DFT results

crystal; space group; case; functional; result
InNbO4; F-43m; on the lattice of YNbO4; r2SCAN+D3(BJ); "lowest optical phonon at the zone centre (negative if imaginary) 138.8 cm⁻¹; mean electronic relative permittivity 2.336; long-wavelength refractive index (mean over directions) 1.528; birefringence (extraordinary less ordinary index) 0.000"
Al2O3 (alumina); P63/mmc, #194; -; HSE06 hybrid DFT; lowest optical phonon at the zone centre (negative if imaginary) 158.9 cm⁻¹